## reaction Rh(C2H4)2(acac)* → Rh(C2H4)2* + acac* on Rh(111) precovered with 5.1 C2H5 per nm², 1.57 nm² cell, acac: acetylacetonate
r2SCAN+rVV10//rev-vdW-DF2 results
remark: the same calculation in rev-vdW-DF2 missed its lab check on clean surfaces' barriers; DFT didn't follow the whole path; the slab's lower magnetic state isn't used; it binds differently on the clean surface
difference in gas-referenced transition-state energy between the covered and clean surfaces (covered − clean): 4.32 eV

## the reaction PtO(cod)* → Pt(cod)* + O* on Pt(111), cod: 1,5-cyclooctadiene
RPBE//rev-vdW-DF2 results
activation barrier relative to the adsorbed reactant: 0.25 eV

## h-BN (P63/mmc, #194), O substitutional on N, net spin 0 μB at charge +1 and 1 μB at charge 0
HSE06 hybrid DFT results
mass-weighted structural difference ΔQ = (Σ m_i ΔR_i²)^½ between charge states +1 and 0: 1.98 amu^½ Å
largest atomic displacement between the +1 and 0 charge states: 0.37 Å

## aqueous-phase oxidation of InCl2(H2O)-PH2 (a model cluster for InP) with Br2 at the In-P bond, 3 further explicit waters, etchant at 1 mol/L, multistep oxidation
r2SCAN-D4/SMD//B3LYP-D4 results
remark: this method missed its lab check; includes the metal's uptake of water; the metal may hold too few waters
G(reactant complex) − G(separated reactants) at 25 °C: 5.5 kJ mol⁻¹

## pristine α-Al2O3(0001), C atom (in C2H6ClSi; bonded to 3 H and Si; C-Si 1.88 Å) of reacted SiMe2Cl2 (split into C2H6ClSi (on O) and Cl (on Al)), coverage 0.73 per nm²
PBEsol ΔSCF on r2SCAN+rVV10 geometries results
remark: its lab check passed, but had no case like this; other products may be lower
BE(C 1s) relative to E_vac of the surface prior to adsorption (single-line experimental calibration): 289.57 eV

## the reaction chd* → cyclo[CH2CHCHCHCHCH]* + H* on Mo(110) precovered with 1.8 CH2CHCHCH2 per nm², 1.12 nm² cell, chd: 1,3-cyclohexadiene
r2SCAN+rVV10//rev-vdW-DF2 results
remark: the same calculation in rev-vdW-DF2 missed its lab check on clean surfaces' barriers; the layer has a lower arrangement that the search missed
activation barrier relative to the adsorbed reactant: 0.21 eV
difference in gas-referenced transition-state energy between the covered and clean surfaces (covered − clean): 0.28 eV

## a-GaZnO (Ga:Zn = 1:2), O atom (bonded to 2 Ga and 2 Zn; 3.29 Å from the defect) at an O vacancy holding one H (charge +1; as H on metal; the missing O was bonded to 2 Ga and 1 Zn; nearest metals Zn at 1.9 Å, Ga at 2.0 Å, Ga at 2.4 Å, Zn at 3.2 Å and Ga at 3.3 Å)
HSE06 on r2SCAN geometries results
remark: such values missed their lab check; a learned potential made the glass; the sign means little, as η is near 1
¹⁷O quadrupole coupling constant (C_Q): 2.04 MHz

## C-type La2O3, Pt in an interstitial position
DD-RSH-CAM results
remark: the guest may have taken a host atom's site
Pt–La nearest-neighbour bond length for charge -2: 2.68 Å

## the aqueous reaction H2O2 + Al(OH)2(PH2)(H2O) → H2O + Al(OH)2(OPH2)(H2O), undissociated molecules at 1 mol/L in pure water, no explicit solvent
ωB97M-V/C-PCM//B3LYP-D4 results
remark: checked against only a few measurements
change in Gibbs energy on reaction at 25 °C: -414.1 kJ mol⁻¹

## amorphous 1:3:2 indium-gallium-zinc oxide, O atom (bonded to 2 Ga and 1 Zn; 3.36 Å from the defect) at an O vacancy holding one H (charge +1; as H on metal; the missing O was bonded to 2 Ga and 2 Zn; nearest metals Zn at 1.7 Å, Ga at 1.9 Å, Ga at 2.3 Å, Zn at 2.4 Å and Ga at 3.4 Å)
r2SCAN meta-GGA results
remark: not checked against measurements; a learned potential made the glass; without the cell's charged background, about 0.2 eV higher per unit of positive charge; with the core hole its sign may differ
initial-state oxygen 1s core-electron binding energy minus its mean value in the film without defects: 0.34 eV
initial-state contribution to the O 1s binding energy shift, referenced to the same atom with no defect present: 0.10 eV

## rock-salt MgO with 4 Zn for Mg in 16 formula units, one quasi-random cell, stress-free, space group Fmm2, pseudocubic axes a ≤ b ≤ c
r2SCAN+rVV10 results
remark: not checked against measurements; includes local shifts around the defects
average a-axis polar displacement of magnesium atoms: 0.000 Å
avg. Mg polar shift ∥ b: 0.000 Å
average c-axis polar displacement of magnesium atoms: 0.000 Å
ionic polarisation (point-charge model, formal valences): 0.0 μC/cm2

## W_Hf near the a-HfO2/monolayer WSe2 interface, 1.8 Å into the amorphous HfO2 from interface 1, at a site bonded to 5 O
HSE06+D3(BJ) results
remark: one site in one model
M_tot (spin) for charge state -2: 0.00 Bohr magnetons
nearest-neighbour distance of the W atom (W–O), q = -2: 1.806 Å
Q(W) from IAO analysis, charge state -2: 1.00 e

## amorphous 2:3:1 indium-gallium-zinc oxide, O atom (bonded to 3 In and 1 Ga; to 2 In and 1 Ga without the defect; 3.40 Å from the defect) at an O vacancy (charge +2; the missing O was bonded to 1 In and 2 Ga; nearest metals In at 2.0 Å, Ga at 2.3 Å, Ga at 2.5 Å, Ga at 3.5 Å and Ga at 3.7 Å)
HSE06 on r2SCAN geometries results
remark: such values missed their lab check; a learned potential made the glass; includes a lasting rearrangement of the glass
¹⁷O quadrupole coupling constant (C_Q): -2.65 MHz

## bare GaAs(110) following bromine adsorption, 3.0 × 10¹⁴ cm⁻² Br added, reaction HBr(g) → Br(surface) + 1/2 H2(g), 1.35 nm² cell
HSE06//r2SCAN+rVV10 results
remark: r2SCAN+rVV10 missed its lab check on metals; a rebuilt layer, which a real surface needn't reach
average reaction energy from zero to this coverage: -0.95 eV

## MgZn7Se8 (F-43m), interstitial Au, an ordered alloy
DD-RSH-CAM results
remark: a lower state may be missing; a charge may not be stable; this method missed its lab check on levels
ZPL energy for hole capture by the 0 charge state: 2.82 eV
E_rel (h⁺ capture at q = 0): 0.54 eV
mean phonon energy of the q → q + 1 hole-capture transition with q = 0: 21 meV
classical hole capture barrier from the configuration coordinate diagram (initial charge 0): 2.44 eV
peak emission energy E_em for hole capture at charge 0 (if radiative): 2.29 eV
emission bandwidth at room temperature for hole capture by a center of charge 0: 0.40 eV

## amorphous As2Se3, one NO molecule, at one cell's lowest site, centred 2.9 Å from the nearest atom of the undisturbed glass, closest contact N to Se 2.86 Å, at rest
r2SCAN+rVV10 results
remark: a learned potential made the glass; the search can miss sites where the gas takes an electron or reacts
molecular Bader charge: -0.16 e
fraction of the free-molecule spin retained on the molecule: 0.96
separation of the bonded atoms in the molecule: 1.177 Å
maximum host-atom displacement: 0.46 Å
glass-network distortion energy ΔE_dist: 0.05 eV

## B diffusion along the coincidence interface of W(001) with TiN(001), matched at 8:9 surface cells, rotated by 45°, TiN strained by -0.2% and -0.2%
DFT (PBEsol) results
remark: the same calculation in r2SCAN missed its lab check; an idealized interface
excess energy of B on a substitutional site over the most favorable B configuration there: 1.36 eV
energy difference between interstitial B and the most stable state of B there: 0.00 eV

## the aqueous cleavage of the Ga-N bond of Ga(OH)2(H2O)-NHGa(OH)2(H2O) (a cluster model of GaN) by H2SO4, 3 further explicit waters, etchant at 1 mol/L, its parts already together, a path on which the metal first binds the new group
ωB97M-V/C-PCM//B3LYP-D4 results
remark: this method missed its lab check; the metal has fewer neighbors than in many solids, so may react far more easily than its film; the metal may hold too few waters; ωB97M-V's barriers on metals are below measured ones; forms with a further bridge, which can be much lower, were left out
largest free energy barrier at 25 °C measured from the reactants or any preceding minimum: 78.8 kJ mol⁻¹
log10(k_Eyring/s⁻¹) per bond at 25 °C with 1 mol/L pre-associated etchant: -1.0

## AlN(10-10) passivated with one NH2 group on every outermost Al and one H atom on every outermost N, band of the bend of NH bonded to Al and Hf (mixed with the antisymmetric Hf-N stretch of NH2 bonded to Hf; the lower in wavenumber of 2 such; one mode per cell) at the reacting site after the step N-H* + N-Hf(NH2)3* → (N)2Hf(NH2)2* + NH3 (earlier: HfCl4 binds at N-H and loses Cl as HCl, then NH3 replaces the grafted group's Cl with NH2, releasing HCl (three times)), 0.9 nm² cell
DFT (PBEsol) results
remark: not checked against measurements; the product may have lower forms
IR intensity per cell with the field normal to the surface: 0.7 km/mol

## one Cl atom on an unsupported monolayer of h-BN perforated by a six-atom, one-ring pore with 6 singly H-capped rim atoms, where it lands
r2SCAN+rVV10 results
ω_max of the guest (harmonic, fixed sheet): 300 cm-1
guest harmonic frequency ω (mode 2 in descending order, sheet held rigid): 170 cm-1
3rd highest harmonic vibrational frequency of the guest (sheet fixed): 104 cm-1

## the second intermediate in the aqueous cleavage of the W-O bond of WO2(OH)-OWO2OH (a cluster model of WO3) by H3PO4, 1 further explicit water, etchant at 1 mol/L, a path on which the metal first binds the new group; at this point: with the bond whole and a new group other than water on the metal
B3LYP-D4/C-PCM results
length of the W–O bond to the leaving group: 1.897 Å

## amorphous In-Ga-Zn oxide (In:Ga:Zn = 5:1:6), Zn atom (bonded to 5 O; 2.61 Å from the defect) at interstitial H (charge +1; as a hydroxyl; nearest metals Zn at 2.4 Å, Ga at 2.6 Å, Zn at 2.6 Å, Zn at 2.7 Å and In at 2.8 Å)
LAK on r2SCAN geometries results
remark: such values missed their lab check; a learned potential made the glass; the sign means little, as η is near 1
⁶⁷Zn quadrupole coupling constant (C_Q): -18.2 MHz

## Si_Mg-doped MgZnO2 (Pmc21) at 6.25% site fraction, 1.3×10²¹ Si/cm³, ordered alloy, periodic array of neutral dopants, at the undoped r2SCAN lattice, no spin-orbit coupling
LAK on r2SCAN geometries results
remark: not checked against measurements
Fermi level position above the CBM: 1.505 eV

## Ge(111) surface with each topmost Ge atom bonded to one H atom, etch step (*Ge)SiH2F + HCl(g) → *GeH + SiH2ClF(g) (HCl breaking the last Si-Ge back bond), 1.25 nm² cell
r2SCAN+rVV10 results
new Ge-H bond length in the product: 1.54 Å

## cubic Y2O3, F–Zr defect pair (F(O)–Zr(Y)), charge +1, spin 1/2, on the Y site with 6 O at a mean 2.28 Å, about C1 symmetry, nucleus: Zr with 5 O at 2.06 to 2.25 Å, part of the defect and with the most spin
DD-PBE0 on HSE06 geometries results
atomic spin population (Voronoi partitioning): 0.470 electrons

## wurtzite ZnO (P63mc), S on O's site next to S on O's site, charge +1, spin 1/2, about Cs symmetry, nucleus: O with 4 Zn at 1.94 to 1.98 Å, 3.33 Å from the atom with the most spin, mean of 2 alike
r2SCAN on HSE06 geometries results
remark: this charge is never the stable one; in a test radical the isotropic part was over 25% off the all-electron value
isotropic hyperfine interaction with the oxygen-17 nucleus: -1.61 MHz
¹⁷O anisotropic hfi parameter (A∥ − a)/2: -1.86 MHz

## OH-terminated α-cristobalite SiO2(101) with 4.9 single Si-OH groups per nm², band of the bend of OH bonded to Si (mixed with the Si-O stretch of O bonded to Mg and Si; one mode per cell) at the reacting site after the step O-SiMe3* + MgCp2 → O-Mg(C5H5)* + Si(C5H5)Me3 (earlier: SiMe3(NMe2) binds at O-H and loses NMe2 as HNMe2), 1.6 nm² cell
r2SCAN+rVV10 results
remark: not checked against measurements; the product may have lower forms
IR intensity per cell with the field normal to the surface: 1.2 km/mol

## extra Ba atom in porous organosilicate dielectric (SiCOH) with 2 CH3 : 3 Si, charge +2, Fermi level at mid-gap, mean over cells' lowest sites
r2SCAN meta-GGA results
remark: not checked against measurements; the glass is a bond-switching model
solution energy relative to bulk Ba: -1.36 eV
solution energy (atomic Ba reference): -3.37 eV

## formation of Al(CH3)2* and CH3* from Al(CH3)3* on the Al/Rh-terminated (110) facet of RhAl already carrying 15.8 Rh adatoms per nm², 1.01 nm² cell
rev-vdW-DF2 results
remark: this method missed its lab check on clean surfaces' barriers; only an estimate, as no saddle converged; further bonds break past the saddle
saddle-point energy with respect to the gaseous reactant: -2.42 eV

## baddeleyite-type HfO2, La–Zr defect pair (La(Hf)–Zr(Hf)), charge +1, spin 1, about C1 symmetry, nucleus: Hf with 7 O at 2.02 to 2.45 Å, 5.06 Å from the atom with the most spin
HSE06 hybrid DFT results
atomic spin population (Voronoi partitioning): -0.014 electrons
PAW-sphere s spin population of the atom: -0.001 electrons
integrated p spin density inside the atomic PAW sphere: -0.001 electrons
integrated d spin density inside the atomic PAW sphere: -0.013 electrons

## tetragonal SrTiO3 (I4/mcm, #140), Ag substitutional on Ti, net spin 0 μB at charge +1 and 1 μB at charge 0
DD-r2SCAN results
remark: the same atoms are lower as another defect; one charge is never the lowest (negative U); depends on the cell's size; may include a distortion of the host itself
ε(0/+) − E_v: 1.13 eV
E_c − ε(0/+): 2.62 eV

## 1L-Ga2O3 (α-In2Se3 type), in a form with sixfold metals and the middle anion off-centre, on the polar form's lattice
DFT-LDA results
remark: not checked against measurements
energy measured from that of the polar configuration: 61.41 meV per 5-atom cell